Relaxed structures from a DFT study of interstitial Li at the perfect screw dislocation in SiC (F-43m)

They can include metastable forms and reference structures, such as a clean host or a free molecule. Learned potentials proposed many of the starting structures, and made any amorphous part.

The defect in the dipole's cell (C288LiSi288, charge +3), relaxed in r2SCAN:
577
Lattice="16.3671 -15.1168 1.5399 15.8743 15.1168 -1.5401 0 0 12.3218" pbc="T T T"
Si 23.152 7.878 -0.742
C 10.642 7.187 -0.57
C 21.36 7.277 -0.59
Si 10.641 5.304 -0.518
Si 12.423 7.827 -0.464
Si 19.55 10.426 -0.461
C 14.235 4.707 -0.385
C 19.583 4.759 -0.441
Si 16.009 5.357 -0.379
C 16 7.244 -0.412
Si 17.779 7.891 -0.441
C 12.42 9.713 -0.436
C 17.77 9.78 -0.399
Si 14.194 10.362 -0.366
Si 14.26 2.821 -0.274
C 14.175 12.249 -0.253
Si 15.938 12.908 -0.223
C 10.92 -0.391 0.047
Si 31.345 0.305 0.02
Si 23.093 0.405 0.02
C 15.882 14.795 -0.025
Si 4.423 0.37 0.067
C 19.772 -2.809 0.308
Si 10.873 -2.279 0.299
C 4.374 2.25 0.301
Si 27.708 2.79 0.341
Si 21.544 -2.163 0.368
C 25.925 2.13 0.45
C 9.126 -2.987 0.526
Si 6.147 2.869 0.506
Si 9.094 -4.814 0.605
C 6.144 4.755 0.585
C 23.402 -5.344 0.664
Si 24.058 5.377 0.722
C 7.283 -5.358 0.844
Si 7.937 5.339 0.816
C 7.944 7.228 0.769
C 24.063 7.25 0.751
Si 25.188 -4.745 0.907
C 22.262 4.79 0.924
Si 9.737 7.827 0.926
C 25.167 -2.816 0.98
Si 22.253 2.934 1.008
Si 20.462 7.909 0.988
C 20.46 9.8 1.035
Si 5.422 -2.134 1.143
C 8.269 -0.46 1.122
C 9.803 2.144 1.073
C 11.552 4.682 1.064
Si 13.33 5.325 1.132
Si 18.684 5.385 1.109
C 13.322 7.211 1.092
C 18.68 7.271 1.082
Si 15.1 7.859 1.129
Si 11.519 10.341 1.089
C 3.651 -2.798 1.202
Si 26.959 -2.253 1.209
C 20.495 2.252 1.21
Si 11.572 2.795 1.177
C 16.909 4.736 1.169
C 15.091 9.746 1.166
Si 16.865 10.395 1.167
C 15.163 2.194 1.302
Si 16.928 2.85 1.278
C 16.839 12.283 1.283
Si 20.482 0.361 1.448
C 26.857 -0.372 1.454
C 18.751 -0.292 1.53
Si 1.754 0.339 1.55
Si 9.944 0.267 1.463
Si 15.222 0.307 1.508
Si 28.663 0.28 1.547
C 5.318 -0.254 1.577
C 13.471 -0.349 1.554
Si 13.517 -2.236 1.749
C 15.412 -12.924 1.755
Si 17.178 -12.267 1.776
C 17.084 -2.832 1.767
Si 18.849 -2.177 1.783
C 28.611 2.162 1.823
Si 3.476 2.876 1.843
C 17.156 -10.379 1.885
Si 13.582 -9.79 1.925
Si 18.932 -9.734 1.945
Si 15.349 -7.257 1.925
C 15.338 -5.368 1.886
Si 17.112 -4.721 1.885
C 11.753 -2.885 1.854
C 11.799 -10.436 1.992
C 13.57 -7.902 1.962
C 18.927 -7.845 1.97
C 20.708 -5.316 2.015
Si 11.764 -4.77 1.963
C 22.508 -2.792 2.046
Si 8.179 -2.246 2.012
Si 9.987 -7.276 2.13
Si 20.71 -7.209 2.066
C 9.985 -5.401 2.127
Si 22.499 -4.698 2.145
Si 6.996 0.446 2.104
C 7.053 2.309 2.099
Si 24.983 2.817 2.126
C 24.98 4.703 2.175
Si 23.153 7.89 2.342
Si 6.376 -4.691 2.446
C 8.858 4.696 2.427
C 26.107 -5.409 2.463
C 6.384 -2.79 2.542
Si 23.115 0.45 2.507
C 23.176 2.312 2.498
Si 8.857 2.804 2.495
Si 21.36 5.401 2.507
C 10.637 7.204 2.51
C 21.362 7.281 2.496
Si 24.304 -2.254 2.573
C 19.582 4.763 2.641
Si 10.643 5.314 2.561
Si 12.42 7.834 2.615
Si 17.777 7.888 2.64
C 12.413 9.721 2.642
Si 19.549 10.42 2.619
C 27.877 -2.889 2.733
Si 19.593 2.88 2.749
C 14.231 4.702 2.696
Si 16.007 5.353 2.702
C 15.999 7.24 2.668
C 17.769 9.776 2.681
Si 14.19 10.366 2.714
Si 2.729 -2.176 2.806
Si 29.642 -2.239 2.841
C 12.479 2.16 2.778
C 17.829 2.227 2.837
Si 14.252 2.814 2.808
C 14.166 12.255 2.827
Si 15.932 12.909 2.858
C 29.597 -0.352 3.036
C 21.437 -0.256 3.012
Si 12.529 0.278 3.045
Si 17.867 0.34 3.036
C 10.729 -0.373 3.133
C 2.632 -0.292 3.059
C 16.123 -0.321 3.074
Si 26.074 0.268 3.127
Si 31.349 0.306 3.082
Si 4.366 0.361 3.141
C 15.87 14.797 3.06
C 18.077 -12.891 3.295
Si 14.509 -12.3 3.33
C 14.419 -2.864 3.304
Si 16.181 -2.208 3.273
C 14.481 -10.411 3.441
Si 16.258 -9.762 3.433
Si 14.439 -4.751 3.419
C 19.772 -2.798 3.387
Si 10.831 -2.25 3.379
Si 21.543 -2.14 3.444
C 4.372 2.251 3.382
Si 27.702 2.798 3.424
C 19.829 -10.357 3.492
C 16.248 -7.872 3.466
Si 12.672 -7.282 3.52
Si 18.027 -7.227 3.494
C 12.666 -5.398 3.488
C 18.018 -5.336 3.45
Si 19.798 -4.694 3.512
C 24.398 -0.464 3.462
C 25.929 2.145 3.533
Si 10.898 -9.8 3.579
Si 21.608 -9.727 3.631
C 10.891 -7.921 3.623
C 21.608 -7.845 3.637
C 9.043 -2.816 3.602
Si 6.135 2.924 3.597
C 23.407 -5.364 3.744
Si 9.064 -4.738 3.683
C 6.139 4.784 3.672
Si 23.4 -7.249 3.796
Si 24.057 5.348 3.785
C 24.061 7.234 3.823
C 7.277 -5.338 3.928
Si 7.94 5.344 3.898
C 7.944 7.231 3.852
Si 25.217 -4.822 3.984
C 22.263 4.759 4.011
Si 9.738 7.825 4.025
C 25.25 -2.993 4.058
Si 22.262 2.878 4.088
C 11.546 4.673 4.144
Si 20.458 7.906 4.07
C 20.452 9.792 4.119
Si 5.423 -2.156 4.222
C 9.784 2.116 4.176
Si 13.327 5.321 4.212
Si 18.681 5.383 4.19
C 13.32 7.209 4.17
C 18.677 7.268 4.164
Si 15.099 7.858 4.208
C 15.091 9.746 4.244
Si 11.519 10.334 4.181
Si 16.867 10.397 4.246
C 3.65 -2.809 4.281
Si 27.001 -2.285 4.289
C 20.492 2.25 4.29
Si 11.562 2.78 4.265
C 16.907 4.736 4.25
C 15.162 2.193 4.379
Si 16.927 2.85 4.357
C 16.842 12.286 4.361
C 27.047 -0.395 4.539
Si 20.527 0.37 4.512
C 13.468 -0.354 4.602
C 5.259 -0.29 4.633
C 18.773 -0.286 4.603
Si 1.752 0.339 4.64
Si 15.216 0.305 4.57
Si 28.742 0.277 4.628
Si 6.978 0.419 4.625
Si 9.896 0.242 4.721
C 15.414 -12.924 4.834
C 17.086 -2.83 4.85
Si 13.511 -2.24 4.817
Si 17.179 -12.268 4.855
C 11.748 -2.893 4.911
Si 18.851 -2.172 4.863
C 28.622 2.161 4.899
Si 3.475 2.875 4.927
C 17.157 -10.381 4.965
Si 13.581 -9.788 5.006
Si 18.932 -9.737 5.025
C 13.57 -7.901 5.044
Si 15.348 -7.256 5.007
C 15.338 -5.367 4.969
Si 11.76 -4.777 5.031
Si 17.113 -4.72 4.967
C 11.801 -10.432 5.075
C 18.925 -7.849 5.05
Si 20.707 -7.217 5.145
C 20.701 -5.329 5.093
C 22.489 -2.825 5.104
C 24.386 -0.477 5.129
Si 9.982 -7.286 5.19
C 9.98 -5.407 5.175
Si 22.488 -4.715 5.216
C 7.042 2.241 5.157
Si 24.963 2.801 5.184
Si 8.172 -2.299 5.269
C 24.969 4.693 5.253
Si 23.152 7.873 5.419
Si 6.365 -4.706 5.536
Si 24.296 -2.309 5.475
C 8.849 4.689 5.506
C 26.106 -5.412 5.574
C 6.365 -2.819 5.645
C 8.261 -0.469 5.609
C 23.162 2.241 5.593
Si 8.836 2.796 5.574
Si 10.641 5.303 5.643
Si 21.358 5.395 5.577
C 10.641 7.186 5.591
C 21.359 7.274 5.573
C 19.58 4.759 5.721
C 16 7.243 5.749
Si 12.422 7.827 5.696
Si 17.778 7.89 5.72
C 12.42 9.712 5.724
Si 19.55 10.425 5.7
C 27.875 -2.899 5.836
Si 19.59 2.876 5.825
C 14.235 4.707 5.776
Si 16.009 5.356 5.782
C 17.77 9.78 5.763
Si 14.194 10.362 5.794
Si 2.734 -2.171 5.885
Si 29.64 -2.243 5.933
C 12.497 2.163 5.86
C 17.825 2.224 5.917
Si 14.26 2.821 5.887
C 14.175 12.249 5.907
Si 15.938 12.908 5.937
Si 26.026 0.239 6.021
C 29.598 -0.356 6.146
C 2.662 -0.286 6.143
C 21.366 -0.295 6.101
Si 12.613 0.278 6.123
Si 17.86 0.338 6.105
Si 23.081 0.414 6.066
C 15.883 14.795 6.136
C 10.919 -0.392 6.209
C 16.107 -0.32 6.15
Si 31.346 0.305 6.179
Si 4.423 0.369 6.229
C 18.075 -12.891 6.378
Si 14.512 -12.296 6.409
C 14.408 -2.86 6.384
Si 16.173 -2.208 6.351
C 14.483 -10.41 6.521
Si 16.258 -9.762 6.514
C 16.248 -7.874 6.546
C 18.016 -5.341 6.531
Si 14.433 -4.75 6.499
C 19.769 -2.812 6.468
Si 10.873 -2.281 6.46
Si 21.539 -2.166 6.52
C 4.374 2.249 6.462
Si 27.69 2.781 6.491
C 19.829 -10.356 6.574
Si 12.665 -7.281 6.6
Si 18.026 -7.23 6.574
C 12.657 -5.393 6.569
Si 19.795 -4.702 6.592
C 25.905 2.114 6.581
Si 10.888 -9.802 6.656
Si 21.607 -9.721 6.721
C 10.88 -7.913 6.703
C 21.609 -7.838 6.722
C 9.125 -2.989 6.687
Si 6.147 2.868 6.667
C 6.143 4.755 6.746
C 23.403 -5.349 6.824
Si 9.093 -4.817 6.766
Si 23.402 -7.242 6.879
Si 24.061 5.348 6.861
C 7.943 7.227 6.93
C 24.063 7.232 6.905
C 7.282 -5.361 7.006
Si 7.937 5.338 6.977
Si 25.189 -4.753 7.066
C 25.172 -2.828 7.14
C 22.261 4.774 7.087
Si 9.737 7.824 7.088
Si 20.462 7.908 7.148
C 9.803 2.144 7.235
Si 22.254 2.914 7.159
C 11.551 4.682 7.225
C 18.679 7.27 7.244
C 20.459 9.799 7.196
Si 5.422 -2.135 7.304
C 8.269 -0.461 7.284
Si 11.572 2.794 7.339
C 16.909 4.736 7.331
Si 13.33 5.325 7.293
Si 18.683 5.384 7.27
C 13.322 7.211 7.253
Si 15.099 7.858 7.29
C 15.09 9.746 7.327
Si 11.52 10.337 7.25
Si 16.865 10.395 7.328
C 3.65 -2.798 7.364
Si 26.963 -2.264 7.366
C 20.49 2.246 7.37
Si 16.927 2.849 7.439
C 16.838 12.283 7.445
C 15.163 2.193 7.464
C 26.867 -0.384 7.601
Si 9.944 0.266 7.624
Si 20.463 0.355 7.594
C 13.47 -0.351 7.716
C 5.318 -0.255 7.739
C 18.739 -0.297 7.686
Si 1.754 0.339 7.711
Si 15.221 0.306 7.67
Si 28.669 0.277 7.701
C 15.411 -12.924 7.917
Si 17.177 -12.267 7.937
C 17.081 -2.835 7.927
Si 13.515 -2.238 7.911
Si 18.844 -2.182 7.942
C 17.155 -10.38 8.046
C 15.335 -5.371 8.047
Si 17.109 -4.724 8.045
C 11.752 -2.887 8.015
C 28.598 2.158 7.981
Si 3.476 2.875 8.005
Si 13.576 -9.795 8.084
Si 18.931 -9.735 8.106
C 13.566 -7.906 8.122
C 18.926 -7.846 8.131
Si 15.346 -7.26 8.086
Si 11.762 -4.773 8.124
C 11.792 -10.444 8.151
Si 20.709 -7.211 8.227
C 20.706 -5.32 8.176
C 22.508 -2.8 8.205
Si 8.178 -2.247 8.173
Si 24.989 2.806 8.244
Si 9.984 -7.285 8.288
C 9.983 -5.407 8.287
Si 22.498 -4.705 8.304
Si 6.996 0.445 8.265
C 7.053 2.309 8.261
C 24.977 4.691 8.333
Si 23.072 0.359 8.505
Si 23.155 7.884 8.496
C 26.107 -5.412 8.625
Si 6.375 -4.693 8.607
C 8.858 4.696 8.588
C 6.384 -2.791 8.703
Si 24.306 -2.284 8.723
C 23.173 2.257 8.655
Si 8.857 2.804 8.656
Si 10.643 5.314 8.723
Si 21.36 5.398 8.66
C 10.637 7.203 8.673
C 21.363 7.278 8.655
C 19.584 4.76 8.803
C 15.999 7.24 8.829
Si 12.42 7.834 8.777
Si 17.777 7.888 8.8
C 12.413 9.721 8.805
C 17.769 9.776 8.842
Si 19.548 10.42 8.78
C 27.878 -2.893 8.895
C 12.48 2.159 8.94
Si 19.591 2.877 8.907
C 14.231 4.701 8.857
Si 16.007 5.353 8.863
Si 14.19 10.366 8.875
Si 2.729 -2.175 8.967
Si 29.643 -2.241 9.001
C 17.83 2.224 8.999
Si 14.253 2.814 8.969
C 14.166 12.255 8.989
Si 15.932 12.91 9.02
C 29.597 -0.353 9.196
C 2.631 -0.292 9.22
C 16.125 -0.322 9.237
C 21.424 -0.277 9.152
Si 12.53 0.278 9.207
Si 17.869 0.337 9.199
Si 31.35 0.306 9.242
C 15.869 14.797 9.221
C 10.729 -0.374 9.294
Si 26.11 0.232 9.258
Si 4.366 0.361 9.302
Si 16.18 -2.209 9.434
C 18.077 -12.891 9.456
Si 14.502 -12.302 9.489
C 14.419 -2.865 9.465
C 19.767 -2.806 9.547
Si 10.831 -2.251 9.54
C 4.372 2.251 9.543
C 14.477 -10.413 9.601
Si 16.255 -9.763 9.594
C 16.246 -7.874 9.627
C 12.665 -5.4 9.649
C 18.016 -5.339 9.611
Si 14.438 -4.753 9.58
Si 21.535 -2.153 9.601
C 24.399 -0.493 9.55
Si 27.698 2.794 9.588
C 19.829 -10.357 9.653
Si 10.895 -9.806 9.736
Si 12.67 -7.285 9.68
Si 18.025 -7.23 9.655
Si 19.795 -4.699 9.673
C 25.916 2.14 9.69
Si 21.608 -9.728 9.792
C 10.889 -7.926 9.784
C 21.608 -7.845 9.798
Si 9.064 -4.74 9.843
C 9.043 -2.818 9.763
Si 6.135 2.924 9.758
C 6.139 4.784 9.833
C 23.406 -5.365 9.906
Si 24.06 5.355 9.937
Si 23.399 -7.25 9.958
C 7.944 7.231 10.014
C 24.063 7.236 9.981
C 7.278 -5.342 10.086
Si 25.218 -4.826 10.148
Si 7.94 5.345 10.06
C 25.249 -2.994 10.221
Li 24.102 1.287 10.245
Si 22.238 2.894 10.247
C 22.268 4.761 10.167
Si 9.737 7.826 10.187
Si 20.458 7.907 10.228
C 9.784 2.116 10.337
C 11.546 4.673 10.305
C 13.32 7.209 10.332
C 18.677 7.268 10.324
C 20.453 9.792 10.278
Si 11.519 10.334 10.344
C 3.65 -2.809 10.442
Si 5.423 -2.156 10.383
Si 11.562 2.78 10.426
C 16.908 4.735 10.411
Si 13.327 5.321 10.373
Si 18.682 5.383 10.35
Si 15.099 7.858 10.369
C 15.091 9.746 10.405
Si 16.867 10.397 10.407
Si 27.004 -2.293 10.453
C 15.164 2.193 10.541
C 20.493 2.246 10.453
Si 16.928 2.85 10.519
C 16.842 12.286 10.522
C 27.048 -0.4 10.7
Si 15.218 0.305 10.732
Si 20.546 0.364 10.674
C 13.47 -0.353 10.764
C 5.259 -0.29 10.794
C 18.785 -0.287 10.765
Si 1.751 0.339 10.801
Si 28.746 0.274 10.79
Si 6.978 0.42 10.786
Si 9.896 0.242 10.882
C 15.411 -12.924 10.993
Si 17.178 -12.268 11.015
C 17.087 -2.83 11.011
Si 13.512 -2.24 10.979
Si 18.853 -2.174 11.025
C 17.156 -10.381 11.125
C 15.338 -5.367 11.13
Si 17.113 -4.72 11.127
C 11.748 -2.892 11.072
C 28.62 2.16 11.061
Si 3.475 2.876 11.088
C 11.795 -10.434 11.238
Si 13.579 -9.79 11.167
Si 18.932 -9.737 11.185
C 13.569 -7.902 11.205
C 18.925 -7.849 11.211
Si 15.348 -7.257 11.168
Si 11.761 -4.776 11.192
Si 9.984 -7.282 11.349
Si 20.707 -7.217 11.306
C 9.981 -5.405 11.335
C 20.701 -5.328 11.254
C 22.488 -2.82 11.265
C 24.381 -0.466 11.311
C 7.042 2.241 11.317
Si 22.488 -4.714 11.378
Si 8.172 -2.299 11.429
Si 25.004 2.92 11.447
C 24.977 4.756 11.431
Si 24.294 -2.306 11.636
C 26.105 -5.41 11.737
Si 6.366 -4.707 11.695
Si 8.836 2.797 11.735
C 8.85 4.689 11.667
Si 21.357 5.402 11.739
C 6.365 -2.819 11.805
C 8.261 -0.469 11.769
C 23.182 2.258 11.759
C 27.874 -2.898 12.001
Si 2.734 -2.17 12.045
C 12.498 2.164 12.021
Si 19.59 2.876 11.989
Si 29.639 -2.243 12.095
C 17.828 2.225 12.078
Si 26.04 0.249 12.193
C 29.595 -0.356 12.31
C 2.662 -0.286 12.304
C 16.114 -0.319 12.312
C 21.38 -0.289 12.277
Si 12.613 0.279 12.284
Si 17.87 0.338 12.269
C 18.075 -12.891 12.538
C 14.411 -2.858 12.545
Si 16.176 -2.206 12.513
Si 14.513 -12.296 12.57
C 14.483 -10.41 12.681
C 19.829 -10.355 12.735
Si 16.259 -9.761 12.674
C 16.248 -7.873 12.707
Si 18.027 -7.229 12.735
C 12.66 -5.388 12.73
C 18.018 -5.339 12.692
Si 14.436 -4.747 12.66
Si 10.906 -9.777 12.822
Si 12.671 -7.273 12.761
Si 19.796 -4.7 12.753
Si 21.608 -9.72 12.882
C 10.887 -7.898 12.865
C 21.61 -7.836 12.883
Si 23.403 -7.239 13.04
